First-principles data

formula  system  theory  remark  result
non-crystalline HfO2 with 6.7 surface OH groups per square nanometer  reaction Hf(NO3)4 → Hf(NO3)3* + NO3* at a full inhibitor layer of acetic acid (bound by AcOH + OH* → C2H3O2* + H2O; 6.7 per nm²), 1.19 nm² supercell, gas pressure 10 Pa  transition-state theory on HSE06-D3(BJ)//r2SCAN+rVV10  not checked against measurements; a higher saddle may lie on the way; a surface atom is drawn up, over an unknown barrier; no saddle was found; one patch of a glass that a learned potential made; the products lie above the transition state; with estimated vibrations  log10 of the one-way (forward) rate per site in s⁻¹ at 250 °C, with no reverse reaction -11.3
bare (110) face of tungsten  trichloro(cyclopentadienyl)hafnium adsorbed on a full inhibitor layer of aniline (bound by aniline → C6H6N* + ½ H2; 2.7 per nm²), 1.48 nm² supercell  transition-state theory on optB88-vdW//r2SCAN+rVV10  not checked against measurements; with estimated vibrations  activation energy for molecular desorption from the Arrhenius equation at 250 °C 0.75 eV; log10 k_des (k_des in s⁻¹) for desorption of the intact molecule at 150 °C 8.8; log10 k_des (k_des in s⁻¹) for desorption of the intact molecule at 250 °C 10.6; log10 k_des (k_des in s⁻¹) for desorption of the intact molecule at 350 °C 11.7
bare Cu(111)  reaction Ru(EtCp)2 → C14H17Ru* + H* (by C-H scission; Ru(EtCp)2 = bis(ethylcyclopentadienyl)ruthenium) at a full inhibitor layer of isopropanol (bound by iPrOH → C3H7O* + ½ H2; 3.4 per nm²), less one molecule per cell,, 1.48 nm² cell  optB88-vdW//r2SCAN+rVV10  not checked against measurements; the inhibitors move aside, over an unknown barrier  ΔE‡ relative to the separated reactants 0.44 eV; ΔE‡ (from the adsorbed state) 1.59 eV; transition-state energy difference between the inhibited and uninhibited surfaces (inhibited − uninhibited, each at its best site) 0.27 eV; reaction energy with the products still adsorbed, referenced to the separated reactants -0.15 eV
bare (0001) face of ruthenium  reaction RuO4 → RuO3* + O* at a full inhibitor layer of benzenethiol (bound by PhSH → C6H5S* + ½ H2; 1.9 per nm²), 1.57 nm² supercell, gas pressure 10 Pa  transition-state theory on r2SCAN+rVV10  not checked against measurements; an unconfirmed saddle; the inhibitors move aside, over an unknown barrier; with estimated vibrations  decadic logarithm of the reverse reaction rate constant, k in s⁻¹, at 250 °C 5.1; log10 of the probability of reaction per gas-surface collision at 250 °C 0.0
amorphous SiO2 with 4.1 OH per nm²  hydridodimethylaluminium adsorbed on a full inhibitor layer of (dimethylamino)trimethylsilane (bound by SiMe3(NMe2) + H* → SiC3H9* + C2H7N; 2.8 per nm²), less one molecule per cell,, 1.45 nm² cell  HSE06-D3(BJ)//r2SCAN+rVV10  not checked against measurements; one patch of a glass that a learned potential made; the slab has a lower form  E_ads of the molecule (negative = bound) -0.98 eV
bare TiN(100)  Mo(CO)6 adsorbed on a full inhibitor layer of acetic acid (bound by AcOH → C2H3O2* + ½ H2; 5.6 per nm²), less one molecule per cell,, 1.78 nm² cell  transition-state theory on r2SCAN+rVV10  not checked against measurements; with estimated vibrations  activation energy for molecular desorption from the Arrhenius equation at 250 °C 0.98 eV; log₁₀ of the Arrhenius prefactor for desorption of the intact molecule, in s⁻¹, at 250 °C 19.7; log10 k_des (k_des in s⁻¹) for desorption of the intact molecule at 150 °C 8.0; log10 k_des (k_des in s⁻¹) for desorption of the intact molecule at 250 °C 10.3; log10 k_des (k_des in s⁻¹) for desorption of the intact molecule at 350 °C 11.8
amorphous Si3N4 with 4.3 NH2 and 4.3 NH per nm², carrying the product of RuCpEt(CO)2 → RuC9H10O2* (with new covalent bonds)  H2 adsorbed, 1.16 nm² supercell  r2SCAN+rVV10  one patch of a glass that a learned potential made; the reference surface relaxed to a lower form; the slab has a lower form  d_min(H_mol–H_surf) 2.50 Å; sum of the Bader net atomic charges over the adsorbed molecule -0.01 e
bare Mo(110)  reaction Si(OH)(OtBu)3 → Si(OtBu)3* + OH* (Si(OH)(OtBu)3 = tris(tert-butoxy)(hydroxy)silane) at a full inhibitor layer of butanethiol (bound by BuSH → C4H9S* + ½ H2; 5.9 per nm²), less one molecule per cell,, 1.54 nm² cell  r2SCAN+rVV10  not checked against measurements; a structure isn't fully relaxed; a surface atom is drawn up, over an unknown barrier; from a constrained structure, not a true saddle  ΔE‡ relative to the separated reactants 6.91 eV; ΔE‡ (from the adsorbed state) 7.68 eV; transition-state energy difference between the inhibited and uninhibited surfaces (inhibited − uninhibited, each at its best site) 8.81 eV